Simulation summary

Calculations on SrHo2Te4 (P2/m) with r2SCAN+rVV10 (remark: 4f moments left out) yield a magnetization M of 0.00 μB per atom.